According to GGA-PBEsol, PdTiGe(112̄0) surface [P6̄m2, no. 187] (4.3 Å slab) has a WF of 4.64 eV.
At the HSE level, Cu₂NiLa(112̄0) surface [R3m, no. 160] (6.2 Å slab) shows a WF of 3.33 eV.
At the mBEEF level, NiZrHf₂(110) surface [P4/mmm, no. 123] (6.7 Å slab) shows a WF of 3.79 eV.
At the HSE level, Au₄Pd₃Y(100) surface [Immm, no. 71] (4.0 Å slab) shows a WF of 4.36 eV.
At the r²SCAN level, a neutral S vacancy in a sheet of TiHfSSe₃ (simulation box of 36 atoms) shows a WF of 5.12 eV.
At the r²SCAN+D3(BJ) level, θ-Ga₂Cu(001) surface (17.3 Å slab) shows a WF of 4.80 eV.
At the optB86b-vdW level, Sn₄Ru(010) surface [Ccce, no. 68] (11.8 Å slab) shows a WF of 4.14 eV.
According to MGGAC, Zn₃Pd₂PtZr₃(101̄0) surface [P6̄2m, no. 189] (18.5 Å slab) has a WF of 3.98 eV.
According to r²SCAN, InZnZr₄C₂(112̄0) surface [P6̄m2, no. 187] (6.6 Å slab) has a WF of 3.07 eV.
At the GGA-PBEsol level, the (100) surface of BaIr2In5 [Immm] (4.3 Å film) shows a WF of 3.25 eV.
According to r²SCAN, RhRu₃(100) surface [Imm2, no. 44] (8.1 Å slab) has a WF of 4.43 eV.
At the r²SCAN level, a (110) thin film of AlIrRuTi (roughly 11 Å in thickness, outermost Al sites occupied by Ga) shows a WF of 4.53 eV.